Computed values

According to DFT-PBEsol, Sn3In5AuAg3 [Cm] has an electronic DOS in a window of about ±0.4 eV centered on the Fermi energy of 0.365 states/eV per atom.